Computed values

Q: What does MACE-MPA-0 (machine-learned potential) give for LiCuCl₂ [R-3m] (at 9 GPa)?
A: The cell volume per atom is 14.7 A^3/atom.